rev-vdW-DF2 gives the band of the O-H stretch of weakly hydrogen-bonded OH bonded to Si (the higher in wavenumber of 2 such; 2 modes per cell) at the reacting site before the step O-H* + Hf(NEtMe)4 → O-Hf(NEtMe)3* + HNEtMe on α-cristobalite SiO2(101) with 4.9 single silanols per nm² (1.6 nm² cell) (remark: such values missed their lab check in r2SCAN+rVV10) a mean harmonic wavenumber weighted by IR intensity of 3622 cm^-1.